First-principles data

Ga2AlPAs2 (P3m1) by PET-OMat-S (machine-learned potential) (remark: without LO-TO splitting) -> highest Γ-point phonon frequency 397 1/cm
Rb2PbSe2O8 (R-3m) by DFT (PBEsol) (remark: without LO-TO splitting) -> highest Γ-point phonon frequency 882 1/cm
CsCo2P2 (I4/mmm), +1.6% [001] uniaxial strain, lateral dimensions fixed by DFT (r2SCAN) (remark: without LO-TO splitting) -> highest Γ-point phonon frequency 388 1/cm
LaAgMo2O8 (I-4), (001)-plane biaxial strain: +3% by DFT (PBEsol) (remark: without LO-TO splitting) -> highest Γ-point phonon frequency 878 1/cm